Simulation summary

compound & space group & theory & volume [Å³/atom] \\
\hline
yttrium scandate & R-3, no. 148 & DFT-r2SCAN & 13.0 \\
V$_{3}$Ni$_{10}$Cu$_{5}$Pb$_{2}$ & Amm2, no. 38 & DFT-r2SCAN & 13.1 \\
AlHf$_{3}$N$_{2}$ & P6$_{3}$/mmc, no. 194 & DFT-r2SCAN & 14.2 \\
Cu$_{2}$HgIn$_{2}$S$_{5}$ & Cm, no. 8 & r²SCANh & 22.1 \\